r²SCAN+rVV10 run on tungsten(IV) sulfide, nanosheet, double layer, interlayer rotation 180°, S–S eclipsed across the interface finished: electron affinity = 3.91 eV
revPBE+D3(BJ)-ATM run on SeTe2Y2, nanosheet, double layer, interlayer rotation 180°, Te–Te eclipsed across the interface finished: electron affinity = 4.94 eV
HSEsol run on MoSTe, nanosheet, double layer, interlayer rotation 180°, S at the Mo top site (remark: doubtful) finished: electron affinity = 3.27 eV
PBE+D3(BJ) run on gallium monoselenide, nanosheet, double layer, interlayer rotation 180°, Se–Se eclipsed across the interface finished: electron affinity = 3.91 eV
MS2 run on indium(II) sulfide, nanosheet, 2L, parallel, top-layer S over bottom-layer In finished: electron affinity = 4.57 eV
r²SCAN run on STeW, nanosheet, double layer, interlayer rotation 180°, S at the Te top site (remark: doubtful) finished: electron affinity = 3.00 eV
HSE06@PBE run on Sb2SeTe2, nanosheet, 2L, parallel, top-layer Se over bottom-layer Te (remark: doubtful) finished: electron affinity = 3.81 eV
PBE+D4 run on ordered In0.5Ga0.5Te, nanosheet, 2L, θ = 180°, Te-over-hollow registry (remark: doubtful) finished: electron affinity = 4.03 eV
optB88-vdW run on moly disulfide, nanosheet, 2L, θ = 180°, S-over-hollow registry finished: electron affinity = 4.42 eV
PBE+D3(BJ) run on BiSbSe2Te, nanosheet, 2L, parallel, top-layer Se over bottom-layer Sb finished: electron affinity = 4.65 eV
rev-vdW-DF2 run on SeTeW, nanosheet, double layer, interlayer rotation 180°, Te at the W top site (remark: doubtful) finished: electron affinity = 4.68 eV
rev-vdW-DF2 run on MoTe2, sheet finished: electron affinity = 3.97 eV
PW91 run on BiSbSnTe4, nanosheet finished: electron affinity = 4.35 eV
DFT-LDA run on germanium carbide, nanosheet, double layer, interlayer rotation 180°, C at the Ge top site finished: electron affinity = 3.00 eV
HSE06@PBE run on platinum ditelluride, nanosheet, double layer, interlayer rotation 180°, Te–Te eclipsed across the interface finished: electron affinity = 4.17 eV
HSE run on cadmium dibromide, nanosheet, 2L, parallel, top-layer Br over bottom-layer Cd finished: electron affinity = 3.78 eV